compound & symmetry & functional & result \\
\hline
Ca4SbNSe & Cmcm & r2SCAN+rVV10 & c-axis hole effective mass 0.26 m₀; effective mass of holes in the a direction 0.66 m₀; hole effective mass along the b axis 0.73 m₀ \\
HfIrPtZn & I-4m2 & r2SCAN & hafnium 5d density of states at the Fermi energy per eV per hafnium atom 0.40; iridium 5d density of states at the Fermi energy per eV per iridium atom 0.20; platinum 5d density of states at the Fermi energy per eV per platinum atom 0.11; zinc 3d density of states at the Fermi energy per eV per zinc atom 0.009 \\
C15H14F3N3O3 & P-1 & r2SCAN+rVV10 & electron effective mass for density of states calculations 8.4 m₀; effective density of states in the conduction band at room temperature 6.1e+20 cm⁻³; spacing of the two lowest CBs 0.23 eV; valence-band hole effective mass 31 m₀; hole DOS mass m_dh 14 m₀; valence band effective density of states N_v at room temperature 1.3e+21 cm⁻³ \\
Nb14WGe & Cmmm & r2SCAN & R at λ = 450 nm 54 %; R at λ = 550 nm 59 %; R at λ = 633 nm 62 %; R at λ = 650 nm 62 % \\
Ti6CoIr5 & Cmmm & r2SCAN & ρ × λ (worst axis) 14.0 ×10⁻¹⁶ Ω m² \\
La4RhSn2 & P21/m & r2SCAN & mean Bader effective charge Q_B of La 1.21 e; mean Bader effective charge Q_B of Rh -1.45 e; mean Bader effective charge Q_B of Sn -1.70 e \\
CH3O7PrS & P43 & r2SCAN+rVV10 shifted to the HSE06 gap & n(0) 1.66; optical dielectric constant 2.75; real part of the complex refractive index at 589 nm 1.67; long-wavelength refractive-index anisotropy 0.022; optical birefringence at 589 nm 0.024; Abbe coefficient 67 \\
Ag2Au4Ga & Cmmm & r2SCAN & mean Bader effective charge Q_B of Ag 0.24 e; mean Bader effective charge Q_B of Au -0.30 e; mean Bader effective charge Q_B of Ga 0.74 e \\